Computed values

| Crystal | Symmetry | Theory | Isotropic Eliashberg T$_{c}$ [K] | experimental value |
|---|---|---|---|---|
| Mg$_{2}$TlGa | Fm$\bar{3}$m | isotropic Eliashberg theory in PBEsol | 2.2 | - |
| LiLa2Mg3 | P63/mmc | isotropic Eliashberg theory in PBEsol | 4.5 | - |
| PtTl2 | I4/mcm | isotropic Eliashberg theory in PBEsol | 1.1 | superconducting temperature = 1.58 K (C16) |
| LiAl2 | I4/mmm | isotropic Eliashberg theory in PBEsol | 0.9 | - |
| ZrCu$_{4}$In | F$\bar{4}$3m | isotropic Eliashberg theory in PBEsol | 0.2 | - |
| SrCu$_{2}$ | I4$_{1}$/amd | isotropic Eliashberg theory in PBEsol | 0.0 | - |
| Li$_{2}$ScIn | Fm$\bar{3}$m | isotropic Eliashberg theory in PBEsol | 0.0 | - |
| Li$_{2}$TlIn | Fm$\bar{3}$m | isotropic Eliashberg theory in PBEsol | 2.0 | - |